We ran EAM (force field) on Co₃Ag₂Cu (P3m1, No. 156) (-0.8% (0001) biaxial strain) and found that its cell volume per atom is 13 Å3/atom.